{"formula": "cubic lithium sulfide", "xc": "PBEsol", "ε(0)": 7}